Computed values

Task: estimate the rev-vdW-DF2 result for the reaction Al(N(CH3)2)(iPr-amd)* → Al(N(CH3)2)* + iPr-amd* on Al-terminated Ni2Al3(10-11) (iPr-amd: N,N'-diisopropylacetamidinate) (remark: a much lower path may exist; DFT didn't follow the whole path).
Answer: r(Al···N) of the scissile bond in the transition structure 2.30 Å, ν‡ (magnitude of the imaginary frequency, fixed slab) 73 cm^-1, net charge on the adsorbate at the saddle point (Bader partitioning) -1.53 e and ΔE_ZPE‡ for the forward reaction 0.03 eV

Task: estimate the rev-vdW-DF2 result for the reaction Al(N(CH3)2)* + H* → Al* + HN(CH3)2* on Al-terminated D023-ZrAl3(110) (remark: the saddle is only one stage's, and another may be higher; DFT didn't follow the whole path).
Answer: r(Al···N) of the scissile bond in the transition structure 1.90 Å, N–H distance in the transition state, forming bond 1.47 Å, ν‡ (magnitude of the imaginary frequency, fixed slab) 1257 cm^-1, net charge on the adsorbate at the saddle point (Bader partitioning) -0.37 e and ΔE_ZPE‡ for the forward reaction -0.06 eV

Task: estimate the rev-vdW-DF2 result for the reaction Al(N(CH3)2)2(acac)* → Al(N(CH3)2)(acac)* + N(CH3)2* on Al-terminated NiAl(100) (acac: acetylacetonate).
Answer: r(Al···N) of the scissile bond in the transition structure 3.31 Å, ν‡ (magnitude of the imaginary frequency, fixed slab) 96 cm^-1, net charge on the adsorbate at the saddle point (Bader partitioning) -2.51 e and ΔE_ZPE‡ for the forward reaction -0.04 eV

Q: What does rev-vdW-DF2 give for the reaction Al(N(CH3)2)2(Me-amd)* → Al(N(CH3)2)(Me-amd)* + N(CH3)2* on Al/Cu-terminated η2-CuAl(001) (axes b < c < a) (Me-amd: N,N'-dimethylacetamidinate) (remark: the barrier may be too low, as DFT didn't follow the whole path)?
A: The r(Al···N) of the scissile bond in the transition structure is 2.90 Å, the ν‡ (magnitude of the imaginary frequency, fixed slab) is 107 cm^-1, the net charge on the adsorbate at the saddle point (Bader partitioning) is -0.59 e and the ΔE_ZPE‡ for the forward reaction is -0.07 eV.

Q: What does rev-vdW-DF2 give for the reaction Al(Me-amd)(C2H5)2* → Al(C2H5)2* + Me-amd* on Al/Ru-terminated RuAl(110) (Me-amd: N,N'-dimethylacetamidinate)?
A: The r(Al···N) of the scissile bond in the transition structure is 2.39 Å, the ν‡ (magnitude of the imaginary frequency, fixed slab) is 70 cm^-1, the net charge on the adsorbate at the saddle point (Bader partitioning) is 0.07 e and the ΔE_ZPE‡ for the forward reaction is 0.00 eV.